DFT results

formula  space group  system  theory  remark  formation energy [eV]
MnFeSi  P3m1  neutral Si-on-Mn antisite (14-fold site), 36-atom cell, from the pure elements  r2SCAN  not the ground state; doubtful  -0.11
Ga4AlN4P  Imm2, orthorhombic  neutral P vacancy, relative to the pure elements, supercell of 50 atoms  r²SCAN+D3(BJ)+SOC  doubtful: it includes the strain energy of another functional's geometry  -0.09
Sr2ZnGa4Ge3  P-4m2  neutral Ge-on-Ga antisite (site 3 of 3), 30-atom cell, from the pure elements  PBEsol  -  0.24
K2CuPbN6O12  Fmmm, orthorhombic  neutral O vacancy, relative to the pure elements, supercell of 44 atoms  r2SCAN  doubtful: this method may have relaxed the cell to another structure than the given one  1.99
Fe15Pd intermetallic  Pm-3m, cubic  neutral Pd antisite on the Fe site (site 4 of 4), 32-atom simulation cell, Fe-rich chemical potentials  N12  doubtful: it includes the strain energy of another functional's geometry  -0.75
HgZnTe2  P1  neutral Te vacancy (site 2 of 6), 24-atom cell, from the pure elements  LDA  doubtful: it includes the strain energy of another functional's geometry  2.11
PtNi6Ge  P-6m2  neutral H interstitial, 24-atom cell, from the pure elements  MS-PBEl  doubtful: it includes the strain energy of another functional's geometry  0.19
scandium gallium aluminum nitride ScGaAl6N8  Pm, monoclinic  neutral N vacancy (site 4 of 8), relative to the pure elements, supercell of 32 atoms  r²SCAN+rVV10  -  4.94